## (001) SrMo$_{2}$O$_{2}$(P$_{2}$O$_{7}$)$_{2}$ surface in P2$_{1}$/c, O termination above O, P and O, from the bulk band edges
DFT-HSE06 results
EA: 5.07 eV